Simulation summary

Task: estimate the PBEsol on HSE06 geometries result for iron at an interstitial site (Fe_i) in alpha-Al2O3 (R-3c) (charge +1, spin 3/2, about Ci symmetry, nucleus: Al with 6 O at 1.84 to 1.97 Å, 3.68 Å from the atom with the most spin, mean of 2 alike) (remark: the sign means little, as η is near 1).
Answer: quadrupole coupling constant C_Q(²⁷Al) -2.24 MHz